Simulation summary

pristine Cu(111), surface Cu atom (bonded to 9 Cu, and to Cl of the adsorbate; 0.1 Å above the adsorbate-free surface's top heavy atom; one of 3 alike) beside intact adsorbed Al2Cl6, θ = 1.14 nm⁻² by RPBE ΔSCF on r²SCAN+rVV10 geometries (remark: its lab check passed, but had no case like this; partly dissociated, with a bond stretched by over 18%; at best metastable, as a reacted form is lower) -> core-level Cu 2p3/2 binding energy (from the Fermi level, calibrated to one measured line) 932.59 eV, core-level Cu 2p3/2 binding-energy shift (relative to the substrate's own line) -0.22 eV